Simulation summary

At the DFT-r2SCAN level, 12.5 cat.% La + 6.25 cat.% Ge co-doped tetragonal HfO2 (P42/nmc) with compensating O vacancies on 3.12% of O sites (no applied stress, one SQS realization with cell contents Hf26La4Ge2O62) (remark: the same calculation in r2SCAN+rVV10 missed its lab check; the polar phase is strongly distorted; the tetragonal cell is distorted, and is tetragonal only on average) shows a relative energy (polar Pca2_1 phase = 0) of -38.5 meV per formula unit.

At the HISS level, an O vacancy near the interface of HfO2/SiO2 on Si(001) (0.3 Å into the Si from interface 1, the upper (001) face of Si against SiO2, total charge 0, reaction: Si-Si + HF → Si-F + H-Si) (remark: one path at one site in one model; not checked against measurements) shows an energy change from the isolated neutral site and gaseous HF to the initial state of 0.31 eV and a final-state energy relative to the isolated neutral site and gas-phase HF of -0.14 eV.